First-principles data

Q: What does MACE-MPA-0 (machine-learned potential) give for ordered Mg₀.₅Zn₀.₅SnO₃ (space group R3, No. 146) (ε_biax = -2.4% in the (0001) plane)?
A: The strain energy is 14.48 meV/atom and the average in-plane stress (tensile positive) is -8.391 GPa.